Relaxed structures from a DFT study of Si2H6 adsorbed on Si-terminated NbSi2(10-12) precovered with 3.9 N(CH3)2 per nm²

They can include metastable forms and reference structures, such as a clean host or a free molecule. Learned potentials proposed many of the starting structures, and made any amorphous part.

A slab (C12H42N6Nb27Si62), relaxed in rev-vdW-DF2 with the first 45 atoms held:
149
Lattice="14.3393 0 0 -4.658 10.7008 0 0 0 27.5" pbc="T T F"
Si 10.837 1.617 6
Si 6.56 2.243 6.037
Si -0.275 5.184 6
Si 9.787 5.81 6.037
Si 2.952 8.751 6
Si -1.325 9.377 6.037
Si 13.782 0.504 6.487
Si 2.67 4.071 6.487
Si 5.897 7.638 6.487
Nb 8.364 0.541 6.881
Si 4.105 1.081 6.863
Nb 11.592 4.108 6.881
Si 7.332 4.648 6.863
Nb 0.479 7.674 6.881
Si 10.559 8.215 6.863
Nb 0.284 2.986 7.313
Nb 3.511 6.553 7.313
Nb 6.738 10.12 7.313
Nb 1.702 0.082 7.744
Nb 4.929 3.648 7.744
Nb 8.156 7.215 7.744
Si 9.119 3.031 7.763
Si -1.993 6.598 7.763
Si 1.234 10.165 7.763
Si 12.238 1.901 8.138
Si 1.126 5.468 8.138
Si 4.353 9.035 8.138
Si 6.803 2.023 8.588
Si 2.526 2.649 8.626
Si 10.03 5.59 8.588
Si 5.753 6.216 8.626
Si -1.082 9.157 8.588
Si 8.981 9.783 8.626
Si 9.748 0.911 9.076
Si -1.364 4.478 9.076
Si 1.863 8.045 9.076
Nb 4.331 0.947 9.47
Si 0.071 1.487 9.451
Nb 7.558 4.514 9.47
Si 3.298 5.054 9.451
Nb 10.785 8.081 9.47
Si 6.525 8.621 9.451
Nb 10.589 3.393 9.901
Nb -0.523 6.96 9.901
Nb 2.704 10.526 9.901
Nb 12.004 0.503 10.306
Si 5.098 3.431 10.334
Nb 0.894 4.066 10.308
Si 8.3 7.001 10.305
Nb 4.115 7.642 10.301
Si -2.808 10.578 10.314
Si 8.217 2.289 10.729
Si 11.451 5.863 10.698
Si 0.323 9.437 10.706
Si 2.717 2.439 11.204
Si 12.845 3.062 11.175
Si 5.91 5.971 11.2
Si 1.724 6.627 11.175
Si 4.955 10.204 11.174
Si 9.159 9.603 11.316
Si 5.711 1.332 11.665
Si 8.973 4.902 11.686
Si -2.152 8.457 11.757
Nb 0.326 1.389 11.992
Nb 3.531 4.938 12.017
Nb 6.747 8.529 12.045
Si -0.709 5.432 12.145
Si 10.461 1.866 12.204
Si 2.611 8.939 12.236
Nb 3.359 0.218 12.365
Nb 9.78 7.342 12.361
Nb 6.547 3.759 12.54
Nb 11.228 4.396 12.832
Si 12.281 0.322 12.915
Nb 7.944 0.868 12.918
Si 1.096 3.904 12.93
Si 4.399 7.369 12.914
Nb 0.111 7.907 12.886
Si 7.372 6.264 13.083
Si 4.106 2.627 13.159
Si -3.668 9.855 13.304
Si 0.987 10.305 13.441
Si 8.932 3.259 13.472
Si -2.3 6.768 13.556
Si 13.088 2.624 13.818
Si 1.942 6.234 13.768
Si 4.998 9.766 13.807
H 6.255 3.891 14.443
H 7.952 0.963 14.774
N 9.902 3.99 14.822
N -1.084 7.256 14.844
Si 6.79 2.331 14.851
H 9.044 5.931 14.927
H -0.796 5.176 15.073
H 6.85 8.093 15.149
H 9.181 8.231 15.15
H -1.36 9.319 15.144
N -3.804 9.832 15.053
H 1.836 0.982 15.241
H 10.631 2.058 15.26
H 2.992 4.041 15.402
H 12.274 0.415 15.542
N -0.885 2.167 15.511
N 2.392 6.055 15.459
N 5.324 9.504 15.513
C 9.431 5.151 15.594
C -0.817 6.08 15.692
C -1.111 8.429 15.72
C 10.409 2.998 15.779
H 0.545 3.683 15.829
H 2.03 8.111 15.764
C 9.878 8.778 15.804
C 1.511 0.141 15.871
H 7.693 2.933 15.901
C 3.169 4.953 15.989
H 4.261 5.163 15.961
C 6.284 8.522 15.988
C 12.75 1.127 16.235
H 11.326 3.386 16.246
H 10.281 5.573 16.158
H 0.149 6.184 16.203
C 2.558 7.269 16.241
H 10.584 8.043 16.235
H -0.113 8.568 16.165
H 8.589 0.196 16.272
H 3.791 2.06 16.347
H 8.638 4.854 16.304
H 3.626 7.545 16.314
H 5.143 0.061 16.448
Si 5.195 1.558 16.437
C -0.144 3.045 16.4
H -1.623 5.973 16.443
H -2.263 10.455 16.404
H 5.784 7.689 16.525
H -1.83 8.289 16.547
H 0.833 0.52 16.644
H 9.657 2.797 16.564
H 9.296 9.202 16.641
C 4.679 10.178 16.626
H 6.997 8.988 16.693
H 13.438 0.567 16.887
H 11.964 1.526 16.906
H -0.803 3.698 17.011
H 2.888 4.751 17.04
H 0.46 2.452 17.109
H 10.081 0.021 17.241
H 2.169 7.138 17.27
H 4.174 9.452 17.291
H 5.719 1.978 17.784

A slab (C12H42N6Nb27Si62), relaxed in rev-vdW-DF2 with the first 45 atoms held:
149
Lattice="14.3393 0 0 -4.658 10.7008 0 0 0 27.5" pbc="T T F"
Si 10.837 1.617 6
Si 6.56 2.243 6.037
Si -0.275 5.184 6
Si 9.787 5.81 6.037
Si 2.952 8.751 6
Si -1.325 9.377 6.037
Si 13.782 0.504 6.487
Si 2.67 4.071 6.487
Si 5.897 7.638 6.487
Nb 8.364 0.541 6.881
Si 4.105 1.081 6.863
Nb 11.592 4.108 6.881
Si 7.332 4.648 6.863
Nb 0.479 7.674 6.881
Si 10.559 8.215 6.863
Nb 0.284 2.986 7.313
Nb 3.511 6.553 7.313
Nb 6.738 10.12 7.313
Nb 1.702 0.082 7.744
Nb 4.929 3.648 7.744
Nb 8.156 7.215 7.744
Si 9.119 3.031 7.763
Si -1.993 6.598 7.763
Si 1.234 10.165 7.763
Si 12.238 1.901 8.138
Si 1.126 5.468 8.138
Si 4.353 9.035 8.138
Si 6.803 2.023 8.588
Si 2.526 2.649 8.626
Si 10.03 5.59 8.588
Si 5.753 6.216 8.626
Si -1.082 9.157 8.588
Si 8.981 9.783 8.626
Si 9.748 0.911 9.076
Si -1.364 4.478 9.076
Si 1.863 8.045 9.076
Nb 4.331 0.947 9.47
Si 0.071 1.487 9.451
Nb 7.558 4.514 9.47
Si 3.298 5.054 9.451
Nb 10.785 8.081 9.47
Si 6.525 8.621 9.451
Nb 10.589 3.393 9.901
Nb -0.523 6.96 9.901
Nb 2.704 10.526 9.901
Nb 12.008 0.494 10.295
Si 5.095 3.434 10.333
Nb 0.894 4.071 10.286
Si 8.3 6.99 10.314
Nb 4.122 7.641 10.293
Si -2.819 10.587 10.326
Si 8.216 2.283 10.699
Si 11.45 5.847 10.722
Si 0.317 9.443 10.711
Si 2.708 2.431 11.185
Si 12.834 3.059 11.195
Si 5.929 5.958 11.196
Si 1.721 6.634 11.165
Si 4.977 10.219 11.191
Si 9.139 9.575 11.298
Si 5.663 1.335 11.671
Si 8.968 4.877 11.727
Si -2.178 8.469 11.78
Nb 0.31 1.401 12.003
Nb 3.522 4.946 12.024
Nb 6.735 8.513 12.043
Si 10.491 1.841 12.136
Si -0.699 5.463 12.169
Si 2.604 8.956 12.221
Nb 3.328 0.227 12.393
Nb 9.782 7.303 12.371
Nb 6.547 3.734 12.532
Nb 7.921 0.845 12.832
Si 12.334 0.346 12.938
Si 1.184 4.015 12.854
Nb 11.259 4.369 12.904
Si 4.395 7.365 12.869
Nb 0.117 7.955 12.887
Si 7.351 6.24 13.116
Si 4.056 2.65 13.166
Si -3.795 9.877 13.281
Si 8.935 3.148 13.444
Si 0.998 10.34 13.483
Si -2.269 6.775 13.576
Si 2.092 6.472 13.81
Si 4.941 9.66 13.783
Si -0.846 3.214 13.946
H 9.009 0.481 14.282
H 6.407 3.734 14.504
H 9.156 7.654 14.669
Si 6.569 2.111 14.779
N -1.136 7.507 14.844
N 9.901 3.711 14.865
N 10.062 9.551 14.937
H -1.741 9.547 15.014
H 10.861 1.823 15.13
H 1.802 2.7 15.128
H 8.903 5.561 15.124
H 3.742 4.495 15.212
H 6.636 7.901 15.218
H -0.473 5.533 15.282
C 9.661 8.265 15.449
H 0.832 0.799 15.502
N 2.61 6.255 15.475
N 5.155 9.372 15.505
N -0.216 3.176 15.599
C -1.37 8.729 15.638
C 10.306 2.57 15.717
C 9.382 4.784 15.731
H 4.697 5.897 15.74
C -0.752 6.453 15.805
H 7.536 2.375 15.922
C 3.715 5.389 15.851
H 10.496 7.664 15.861
C -4.226 10.586 15.948
C 1.191 3.075 15.964
H 1.775 8.121 16.01
C 6.178 8.489 16.026
H 3.572 1.044 16.067
H -0.415 9.047 16.086
H 8.401 0.085 16.198
H 9.416 2.105 16.163
H 13.76 0.112 16.343
H 1.573 4.069 16.258
H 10.215 5.239 16.295
H 8.911 8.384 16.251
Si 4.927 1.573 16.404
H 8.638 4.385 16.445
H 0.098 6.79 16.41
C 2.451 7.352 16.416
H 10.941 2.923 16.534
H 12.4 3.967 16.505
H -1.598 6.247 16.487
H -2.085 8.532 16.458
H 6.974 9.076 16.525
H 3.423 7.836 16.604
C 4.568 10.166 16.571
H 1.331 2.389 16.819
C -1.007 3.465 16.781
H 5.762 7.789 16.777
H -3.58 10.299 16.801
H 3.613 5.065 16.903
H 9.983 0.12 17.046
H 5.618 0.509 17.22
H 4.734 2.75 17.317
H 13.099 2.551 17.362
H 2.055 6.998 17.389
H 4.168 9.512 17.367
H -0.45 4.147 17.451

A slab (C12H42N6Nb27Si62), relaxed in rev-vdW-DF2 with the first 45 atoms held:
149
Lattice="14.3393 0 0 -4.658 10.7008 0 0 0 27.5" pbc="T T F"
Si 10.837 1.617 6
Si 6.56 2.243 6.037
Si -0.275 5.184 6
Si 9.787 5.81 6.037
Si 2.952 8.751 6
Si -1.325 9.377 6.037
Si 13.782 0.504 6.487
Si 2.67 4.071 6.487
Si 5.897 7.638 6.487
Nb 8.364 0.541 6.881
Si 4.105 1.081 6.863
Nb 11.592 4.108 6.881
Si 7.332 4.648 6.863
Nb 0.479 7.674 6.881
Si 10.559 8.215 6.863
Nb 0.284 2.986 7.313
Nb 3.511 6.553 7.313
Nb 6.738 10.12 7.313
Nb 1.702 0.082 7.744
Nb 4.929 3.648 7.744
Nb 8.156 7.215 7.744
Si 9.119 3.031 7.763
Si -1.993 6.598 7.763
Si 1.234 10.165 7.763
Si 12.238 1.901 8.138
Si 1.126 5.468 8.138
Si 4.353 9.035 8.138
Si 6.803 2.023 8.588
Si 2.526 2.649 8.626
Si 10.03 5.59 8.588
Si 5.753 6.216 8.626
Si -1.082 9.157 8.588
Si 8.981 9.783 8.626
Si 9.748 0.911 9.076
Si -1.364 4.478 9.076
Si 1.863 8.045 9.076
Nb 4.331 0.947 9.47
Si 0.071 1.487 9.451
Nb 7.558 4.514 9.47
Si 3.298 5.054 9.451
Nb 10.785 8.081 9.47
Si 6.525 8.621 9.451
Nb 10.589 3.393 9.901
Nb -0.523 6.96 9.901
Nb 2.704 10.526 9.901
Nb 12.005 0.507 10.305
Si 5.073 3.421 10.299
Nb 0.889 4.072 10.302
Si 8.319 7.015 10.307
Nb 4.118 7.632 10.297
Si -2.796 10.555 10.309
Si 8.229 2.286 10.709
Si 11.452 5.85 10.725
Si 0.333 9.418 10.728
Si 4.937 10.182 11.131
Si 2.702 2.44 11.226
Si 12.826 3.064 11.197
Si 1.727 6.629 11.202
Si 9.173 9.583 11.208
Si 5.925 6.041 11.296
Si 5.709 1.318 11.72
Si 8.98 4.893 11.742
Si -2.14 8.459 11.731
Nb 0.312 1.383 12.014
Nb 3.546 4.944 12.008
Nb 6.785 8.548 11.98
Si 10.412 1.885 12.191
Si -0.715 5.452 12.208
Si 2.531 9.022 12.201
Nb 6.555 3.778 12.342
Nb 3.331 0.225 12.391
Nb 9.806 7.365 12.371
Si 12.256 0.356 12.917
Nb 7.948 0.846 12.879
Si 1.1 3.872 12.895
Nb 11.22 4.363 12.909
Si 4.347 7.425 12.929
Nb 0.11 7.937 12.897
Si 4.15 2.669 13.141
Si -3.754 9.783 13.141
Si 7.404 6.318 13.242
Si 5.144 9.878 13.511
Si 8.8 3.234 13.556
Si -2.299 6.796 13.585
Si 0.937 10.316 13.596
Si 13.096 2.683 13.844
Si 1.851 6.077 13.839
N 6.697 0.396 14.86
N 9.919 3.804 14.896
N 6.976 6.326 14.94
N -1.234 7.571 14.87
H 6.248 4.357 15.025
H -2.013 9.555 14.965
H 10.485 1.757 15.139
H 5.667 2.242 15.07
H 2.336 3.529 15.247
H 9.401 5.84 15.223
H 2.971 9.223 15.214
H -0.108 0.336 15.31
H -0.467 5.654 15.347
H 7.742 8.258 15.264
N -0.819 2.312 15.519
N 2.303 5.625 15.491
H 5.082 5.597 15.542
C 6.151 5.316 15.562
C -1.678 8.751 15.632
C 6.185 1.5 15.689
C 10.207 2.626 15.749
C 7.062 7.532 15.735
H 1.135 1.495 15.845
C 9.646 4.941 15.793
C 2.651 10.11 15.774
C 0.059 1.232 15.926
C -0.806 6.564 15.854
H 6.069 8.018 15.85
C 2.619 4.298 15.98
H 2.12 7.604 16.148
H 7.025 1.995 16.205
H -1.664 4.092 16.232
H 3.697 4.17 16.204
H -0.828 9.135 16.225
H -2.505 8.489 16.32
H 3.534 10.554 16.263
H 5.473 1.121 16.448
H 9.315 2.365 16.352
H 11.026 2.853 16.44
H 10.549 5.141 16.396
H 6.902 10.649 16.354
H 8.814 4.709 16.486
H -1.642 6.314 16.536
C 2.537 6.649 16.489
H 0.021 6.964 16.459
C -0.966 3.313 16.558
H 6.452 5.151 16.617
H 1.925 9.81 16.555
H 3.618 6.802 16.693
H 7.439 7.288 16.749
H -0.005 3.802 16.809
H 2.067 4.096 16.919
H -0.141 0.971 16.983
H 9.609 8.777 17.374
H 12.985 2.856 17.49
H 2.058 6.382 17.451
Si 6.851 10.362 17.818
H 5.653 9.512 18.099
Si 8.82 9.283 18.537
H 11.338 0.952 18.555
H 9.682 10.228 19.312
H 8.491 8.123 19.422

A slab (C12H42N6Nb27Si62), relaxed in rev-vdW-DF2 with the first 45 atoms held:
149
Lattice="14.3393 0 0 -4.658 10.7008 0 0 0 27.5" pbc="T T F"
Si 10.837 1.617 6
Si 6.56 2.243 6.037
Si -0.275 5.184 6
Si 9.787 5.81 6.037
Si 2.952 8.751 6
Si -1.325 9.377 6.037
Si 13.782 0.504 6.487
Si 2.67 4.071 6.487
Si 5.897 7.638 6.487
Nb 8.364 0.541 6.881
Si 4.105 1.081 6.863
Nb 11.592 4.108 6.881
Si 7.332 4.648 6.863
Nb 0.479 7.674 6.881
Si 10.559 8.215 6.863
Nb 0.284 2.986 7.313
Nb 3.511 6.553 7.313
Nb 6.738 10.12 7.313
Nb 1.702 0.082 7.744
Nb 4.929 3.648 7.744
Nb 8.156 7.215 7.744
Si 9.119 3.031 7.763
Si -1.993 6.598 7.763
Si 1.234 10.165 7.763
Si 12.238 1.901 8.138
Si 1.126 5.468 8.138
Si 4.353 9.035 8.138
Si 6.803 2.023 8.588
Si 2.526 2.649 8.626
Si 10.03 5.59 8.588
Si 5.753 6.216 8.626
Si -1.082 9.157 8.588
Si 8.981 9.783 8.626
Si 9.748 0.911 9.076
Si -1.364 4.478 9.076
Si 1.863 8.045 9.076
Nb 4.331 0.947 9.47
Si 0.071 1.487 9.451
Nb 7.558 4.514 9.47
Si 3.298 5.054 9.451
Nb 10.785 8.081 9.47
Si 6.525 8.621 9.451
Nb 10.589 3.393 9.901
Nb -0.523 6.96 9.901
Nb 2.704 10.526 9.901
Nb 12.008 0.496 10.312
Si 5.079 3.431 10.298
Nb 0.89 4.077 10.293
Si 8.309 7.024 10.31
Nb 4.122 7.639 10.303
Si -2.8 10.558 10.344
Si 8.222 2.285 10.702
Si 11.438 5.856 10.692
Si 0.337 9.408 10.726
Si 2.687 2.413 11.174
Si 12.832 3.056 11.159
Si 1.725 6.651 11.215
Si 9.185 9.585 11.23
Si 4.953 10.188 11.177
Si 5.917 6.042 11.327
Si 5.719 1.3 11.729
Si 8.964 4.889 11.72
Si -2.173 8.477 11.727
Nb 0.292 1.369 12.025
Nb 3.51 4.969 12.032
Nb 6.788 8.532 11.989
Si 2.547 9.021 12.138
Si 10.383 1.867 12.158
Si -0.67 5.408 12.227
Nb 6.562 3.768 12.348
Nb 9.819 7.355 12.356
Nb 3.298 0.244 12.55
Nb 7.979 0.815 12.837
Nb 11.206 4.357 12.838
Si 12.199 0.365 12.938
Si 1.099 3.781 12.869
Si 4.399 7.521 12.924
Nb 0.101 7.97 12.877
Si 4.18 2.748 13.03
Si -3.753 9.771 13.232
Si 7.453 6.274 13.255
Si 8.822 3.222 13.539
Si -2.256 6.71 13.541
Si 0.956 10.338 13.561
Si 13.036 2.72 13.766
Si 1.748 5.996 13.813
Si 5.302 9.88 13.838
H 3.395 1.627 13.984
H 1.294 7.557 14.284
N 6.657 0.444 14.823
H 5.791 2.388 14.875
N 9.989 3.753 14.853
H 5.877 4.709 15.038
N 7.281 6.265 14.989
H 10.307 1.675 15.067
Si -1.528 10.138 15.143
H 2.653 3.638 15.187
H 9.71 5.814 15.182
H 8.897 7.608 15.293
H 2.818 9.265 15.309
H -0.109 0.685 15.46
N -0.916 2.63 15.471
N 2.055 5.641 15.508
N 5.675 9.482 15.55
C 6.212 1.639 15.56
Si -1.804 7.843 15.564
C 10.242 2.57 15.694
H -1.514 4.629 15.732
C 6.451 5.34 15.735
H 4.502 7.735 15.655
H 11.773 0.303 15.811
C 9.871 4.903 15.753
C 7.967 7.282 15.786
C 2.542 10.201 15.808
H 7.355 8.181 15.897
H 2.127 0.128 16.028
C 2.682 4.413 15.966
H -0.284 10.355 15.977
C -0.124 1.587 16.089
H 7.084 2.098 16.057
H 0.925 1.907 16.24
H 5.457 1.375 16.323
H 11.179 2.683 16.251
C -0.962 3.843 16.269
H 3.738 4.577 16.253
H 10.809 5.011 16.319
H 1.486 7.532 16.259
H -3.094 7.6 16.297
C 4.995 8.462 16.321
H 3.438 10.641 16.271
H 9.408 2.435 16.412
H 7.048 4.676 16.392
H 5.722 5.865 16.376
H -0.757 7.22 16.437
C 6.457 10.357 16.408
H 0.052 4.233 16.469
H 9.055 4.753 16.483
C 1.898 6.578 16.607
H 1.793 9.984 16.594
H 8.231 6.88 16.779
H 2.154 4.02 16.855
H 5.715 7.918 16.959
H 4.233 8.877 17.009
H 10.481 0.298 17.053
H -0.536 1.315 17.081
H 2.87 6.773 17.1
H 7.097 9.76 17.086
H -1.453 3.664 17.247
H 1.215 6.17 17.376

A slab (C12H42N6Nb27Si62), relaxed in rev-vdW-DF2 with the first 45 atoms held:
149
Lattice="14.3393 0 0 -4.658 10.7008 0 0 0 27.5" pbc="T T F"
Si 10.837 1.617 6
Si 6.56 2.243 6.037
Si -0.275 5.184 6
Si 9.787 5.81 6.037
Si 2.952 8.751 6
Si -1.325 9.377 6.037
Si 13.782 0.504 6.487
Si 2.67 4.071 6.487
Si 5.897 7.638 6.487
Nb 8.364 0.541 6.881
Si 4.105 1.081 6.863
Nb 11.592 4.108 6.881
Si 7.332 4.648 6.863
Nb 0.479 7.674 6.881
Si 10.559 8.215 6.863
Nb 0.284 2.986 7.313
Nb 3.511 6.553 7.313
Nb 6.738 10.12 7.313
Nb 1.702 0.082 7.744
Nb 4.929 3.648 7.744
Nb 8.156 7.215 7.744
Si 9.119 3.031 7.763
Si -1.993 6.598 7.763
Si 1.234 10.165 7.763
Si 12.238 1.901 8.138
Si 1.126 5.468 8.138
Si 4.353 9.035 8.138
Si 6.803 2.023 8.588
Si 2.526 2.649 8.626
Si 10.03 5.59 8.588
Si 5.753 6.216 8.626
Si -1.082 9.157 8.588
Si 8.981 9.783 8.626
Si 9.748 0.911 9.076
Si -1.364 4.478 9.076
Si 1.863 8.045 9.076
Nb 4.331 0.947 9.47
Si 0.071 1.487 9.451
Nb 7.558 4.514 9.47
Si 3.298 5.054 9.451
Nb 10.785 8.081 9.47
Si 6.525 8.621 9.451
Nb 10.589 3.393 9.901
Nb -0.523 6.96 9.901
Nb 2.704 10.526 9.901
Nb 12.006 0.492 10.287
Si 5.097 3.433 10.336
Nb 0.896 4.072 10.282
Si 8.298 6.989 10.316
Nb 4.123 7.639 10.296
Si -2.819 10.587 10.332
Si 8.215 2.282 10.701
Si 11.451 5.848 10.715
Si 0.315 9.444 10.714
Si 2.705 2.428 11.191
Si 12.836 3.057 11.188
Si 5.935 5.961 11.208
Si 1.723 6.634 11.163
Si 4.975 10.216 11.197
Si 9.144 9.57 11.277
Si 5.664 1.332 11.675
Si 8.964 4.878 11.729
Si -2.184 8.479 11.782
Nb 0.302 1.394 12.004
Nb 3.521 4.943 12.025
Nb 6.734 8.514 12.047
Si 10.486 1.84 12.13
Si -0.687 5.455 12.16
Si 2.602 8.956 12.221
Nb 3.326 0.229 12.404
Nb 9.791 7.301 12.369
Nb 6.549 3.734 12.539
Nb 7.924 0.842 12.834
Si 1.188 4.002 12.85
Si 12.322 0.333 12.909
Nb 11.26 4.368 12.893
Si 4.381 7.352 12.873
Nb 0.114 7.958 12.884
Si 7.368 6.251 13.129
Si 4.07 2.648 13.165
Si -3.878 9.893 13.326
Si 8.938 3.146 13.447
Si -2.252 6.763 13.54
Si 0.998 10.341 13.491
Si 2.052 6.436 13.806
Si 4.919 9.622 13.796
Si -0.852 3.21 13.929
H 9.041 0.463 14.268
H 6.419 3.731 14.514
Si 6.59 2.111 14.791
H 10.098 7.429 14.835
N -1.172 7.508 14.835
N 9.919 3.715 14.855
H 1.724 2.383 15.012
H -1.821 9.54 14.968
N 9.88 9.528 14.951
H 10.846 1.809 15.092
H 8.894 5.55 15.13
H 3.627 4.417 15.251
H -0.467 5.555 15.301
H 6.352 7.652 15.288
H -0.161 0.837 15.451
N 2.536 6.206 15.478
H 8.524 7.98 15.477
C 9.604 8.204 15.457
N 5.093 9.326 15.523
N -0.191 3.114 15.571
C -1.465 8.73 15.612
C 10.364 2.586 15.702
C 9.407 4.786 15.728
H 4.614 5.8 15.757
C -0.806 6.463 15.811
H 7.574 2.377 15.92
C 1.191 2.775 15.89
C 3.619 5.322 15.874
C 9.355 10.535 15.85
H 1.684 8.068 15.995
H 8.259 10.417 15.985
H 3.604 1.054 16.096
C 5.963 8.309 16.079
H -0.537 9.068 16.101
H 8.484 0.186 16.179
H 9.502 2.158 16.234
H 1.72 3.668 16.265
H 10.247 5.26 16.265
Si 4.963 1.57 16.43
H 11.078 2.942 16.449
H -1.68 6.226 16.446
C 2.37 7.313 16.409
H -2.219 8.527 16.394
H 8.691 4.379 16.465
H -0.003 6.825 16.464
H 9.999 8.075 16.487
H 12.52 4.007 16.56
H 3.332 7.816 16.591
H 6.82 8.769 16.608
C 4.561 10.177 16.575
H 1.237 2.001 16.678
C -0.899 3.462 16.788
H 5.426 7.683 16.817
H 3.505 5.02 16.931
H -4.511 10.45 16.85
H 10.027 0.041 17.082
H 5.655 0.493 17.226
H 4.06 9.567 17.35
H 13.194 2.567 17.395
H 4.787 2.739 17.357
H -0.268 4.12 17.415
H 1.981 6.963 17.385

A slab (C12H42N6Nb27Si62), relaxed in rev-vdW-DF2 with the first 45 atoms held:
149
Lattice="14.3393 0 0 -4.658 10.7008 0 0 0 27.5" pbc="T T F"
Si 10.837 1.617 6
Si 6.56 2.243 6.037
Si -0.275 5.184 6
Si 9.787 5.81 6.037
Si 2.952 8.751 6
Si -1.325 9.377 6.037
Si 13.782 0.504 6.487
Si 2.67 4.071 6.487
Si 5.897 7.638 6.487
Nb 8.364 0.541 6.881
Si 4.105 1.081 6.863
Nb 11.592 4.108 6.881
Si 7.332 4.648 6.863
Nb 0.479 7.674 6.881
Si 10.559 8.215 6.863
Nb 0.284 2.986 7.313
Nb 3.511 6.553 7.313
Nb 6.738 10.12 7.313
Nb 1.702 0.082 7.744
Nb 4.929 3.648 7.744
Nb 8.156 7.215 7.744
Si 9.119 3.031 7.763
Si -1.993 6.598 7.763
Si 1.234 10.165 7.763
Si 12.238 1.901 8.138
Si 1.126 5.468 8.138
Si 4.353 9.035 8.138
Si 6.803 2.023 8.588
Si 2.526 2.649 8.626
Si 10.03 5.59 8.588
Si 5.753 6.216 8.626
Si -1.082 9.157 8.588
Si 8.981 9.783 8.626
Si 9.748 0.911 9.076
Si -1.364 4.478 9.076
Si 1.863 8.045 9.076
Nb 4.331 0.947 9.47
Si 0.071 1.487 9.451
Nb 7.558 4.514 9.47
Si 3.298 5.054 9.451
Nb 10.785 8.081 9.47
Si 6.525 8.621 9.451
Nb 10.589 3.393 9.901
Nb -0.523 6.96 9.901
Nb 2.704 10.526 9.901
Nb 12.005 0.507 10.305
Si 5.073 3.42 10.299
Nb 0.889 4.072 10.302
Si 8.319 7.015 10.307
Nb 4.118 7.632 10.296
Si -2.796 10.555 10.309
Si 8.229 2.286 10.709
Si 11.452 5.85 10.725
Si 0.333 9.418 10.728
Si 4.937 10.181 11.13
Si 2.702 2.439 11.225
Si 12.826 3.064 11.196
Si 1.728 6.629 11.202
Si 9.173 9.583 11.208
Si 5.925 6.039 11.294
Si 5.709 1.317 11.72
Si 8.979 4.895 11.743
Si -2.14 8.458 11.732
Nb 0.312 1.383 12.015
Nb 3.546 4.943 12.007
Nb 6.784 8.548 11.981
Si 10.413 1.884 12.191
Si -0.716 5.452 12.207
Si 2.531 9.022 12.2
Nb 6.555 3.777 12.342
Nb 3.331 0.224 12.391
Nb 9.806 7.365 12.373
Si 12.256 0.355 12.917
Nb 7.947 0.846 12.88
Si 1.099 3.871 12.894
Nb 11.219 4.363 12.909
Si 4.347 7.423 12.928
Nb 0.11 7.936 12.896
Si 4.148 2.669 13.142
Si -3.753 9.784 13.141
Si 7.4 6.32 13.241
Si 5.143 9.879 13.51
Si 8.802 3.232 13.553
Si -2.298 6.795 13.587
Si 0.937 10.313 13.595
Si 13.093 2.682 13.844
Si 1.85 6.072 13.839
N 6.695 0.392 14.861
N 9.915 3.805 14.897
N 6.955 6.302 14.935
N -1.23 7.57 14.87
H 6.311 4.304 15.003
H -2.014 9.552 14.966
H 10.486 1.761 15.145
H 5.65 2.229 15.076
H 2.308 3.518 15.247
H 9.392 5.842 15.219
H 2.976 9.223 15.211
H -0.111 0.338 15.307
H -0.463 5.653 15.346
H 7.663 8.249 15.286
N -0.825 2.312 15.519
C 6.155 5.259 15.535
H 5.075 5.493 15.482
N 2.307 5.614 15.489
C -1.672 8.75 15.633
C 6.177 1.491 15.693
C 6.992 7.503 15.74
C 10.201 2.628 15.752
C 9.641 4.945 15.791
H 5.985 7.964 15.838
C 2.651 10.106 15.773
C 0.049 1.23 15.93
H 1.126 1.494 15.861
C -0.795 6.564 15.854
C 2.6 4.283 15.98
H 2.167 7.598 16.143
H 7.015 1.993 16.206
H -1.673 4.092 16.229
H 3.675 4.139 16.209
H -0.82 9.137 16.219
H 9.305 2.365 16.349
H -2.494 8.486 16.325
H 3.532 10.552 16.265
H 6.881 10.629 16.34
H 11.013 2.859 16.449
H 10.545 5.15 16.39
H 0.039 6.965 16.448
H 5.471 1.106 16.454
H 8.812 4.712 16.487
H -1.625 6.319 16.544
C 2.565 6.636 16.484
C -0.978 3.312 16.559
H 6.433 5.106 16.598
H 1.924 9.801 16.551
H 3.649 6.765 16.685
H -0.018 3.799 16.818
H 7.355 7.262 16.76
H 2.042 4.091 16.918
H -0.161 0.964 16.983
H 9.589 8.73 17.294
H 2.082 6.38 17.448
H 12.966 2.854 17.488
Si 6.857 10.337 17.804
H 5.655 9.499 18.104
H 11.372 0.926 18.548
Si 8.827 9.233 18.477
H 9.714 10.159 19.245
H 8.502 8.067 19.356
